## RuFe, (110) film, about 8 Å thick, with Ni for the outermost Ru
DFT-PBE results
work function Φ: 4.6 eV